{"formula": "Cs2SnGeBr4Cl2", "sg": "#47", "xc": "PBE+D3", "mean electron mass [m_e]": 0.18}